DFT results

Rb2PaBr4Cl2 (C2/m); r²SCAN+rVV10; occupied Br 4p band center relative to the valence band maximum: -3.50 eV; 3p-projected electron count per Cl site in the occupied bands: 5.4; occupied Cl 3p band center relative to the valence band maximum: -4.08 eV